DFT results

r²SCAN predicts that BN<sub>2</sub>OP (Cc, no. 9) has a magnetic moment of 0.00 μ_B/atom.
r²SCAN predicts that NSbSc<sub>2</sub> (P6<sub>3</sub>/mmc, no. 194) has a magnetic moment of 0.00 μ_B/atom.
vdW-DF-cx predicts that ScBr2F (Immm) has a magnetic moment of 0.00 μ_B/atom.
r2SCAN+U predicts that MnO<sub>4</sub>Ti (Cmmm, no. 65) has a magnetic moment of 0.00 μ_B/atom.